Q: What does r2SCAN meta-GGA give for YInSc<sub>2</sub>Te<sub>2</sub> [P4mm] (remark: doubtful: the cell and its end members may not have kept one structure)?
A: The ΔH<sub>mix</sub> relative to YScTe (P4/nmm) and InScTe (P4/nmm) is 77.63 meV atom⁻¹.